Simulation summary

| formula | symmetry | case | theory | result |
|---|---|---|---|---|
| Ag3Pd12Mn | P4/mmm, no. 123 | V_{Pd}^0 center, Wyckoff 1d, x = 0.5, y = 0.5, z = 0.5, palladium-rich growth conditions | r²SCAN | ΔEf 1.1 eV |
| Ba2RuOF6 | Cc | (010) surface, ending in F over F and Ba | r²SCAN | scalar surface stress ½ Tr f (positive if tensile) 0.5 N/m |